Simulation summary

Task: estimate the MACE-MPA-0+D3(BJ) (machine-learned potential) result for trigonal InSiTe3 (P-31m, no. 162) (uniaxial strain ε = -0.8% along [1-100]).
Answer: elastic strain energy 0.337 meV atom⁻¹ and uniaxial stress σ (positive in tension) -0.442 GPa

Task: estimate the PET-MAD-S 1.6 (machine-learned potential) result for tetragonal B3N2Sb (P-4m2, no. 115).
Answer: mean atomic volume 9.7 Å³/atom

Q: What does HSE give for Bi4Te3O4 (Amm2)?
A: The E_f is -0.63 eV/atom.

Task: estimate the GGA-PBEsol result for tetragonal Ca2OTe (P4/mmm, no. 123) (remark: doubtful: the cell and its end members may not have kept one structure).
Answer: ΔH_mix relative to CaO (Fm-3m) and CaTe (Fm-3m) 685.6 meV atom⁻¹

Q: What does OFR2 give for orthorhombic BrF3PdRb2 (Amm2, no. 38)?
A: The E_f is -1.98 eV/atom.

Task: estimate the LDA result for BaSr2CaO4 (Cmmm) (-1.6% biaxial strain in the (001) plane).
Answer: elastic strain energy 5.430 meV atom⁻¹ and mean biaxial stress (tension positive) -3.384 GPa

Q: What does rVV10 give for In2GaF5 (I4mm) (+2% uniaxial strain along [110], other dimensions held)?
A: The lowest zone-centre optic mode frequency (negative when imaginary) is 29.16 cm⁻¹.

Task: estimate the r²SCAN result for cubic Co4NiTa (F-43m, no. 216).
Answer: magnetic moment per atom 1.04 μ_B/atom

Task: estimate the PET-MAD-S 1.6 (machine-learned potential) result for CdHf3N4 (Pm-3m) (remark: without LO-TO splitting).
Answer: highest phonon wavenumber at q = 0 (without LO–TO splitting) 542 cm⁻¹

Q: What does r²SCAN give for rhombohedral As2BGa (R3m, no. 160) (+1% biaxial strain parallel to (10-10), zero out-of-plane strain)?
A: The calculated electronic band gap is 0.50 eV.

Q: What does LDA give for tetragonal CrTa3 (P4/mmm, no. 123)?
A: The lowest zone-centre optic mode frequency (negative when imaginary) is 96.35 cm⁻¹.

Task: estimate the GGA-PBEsol result for Be3Zn2SeTe4 (R3m).
Answer: mean atomic volume 23.2 Å³/atom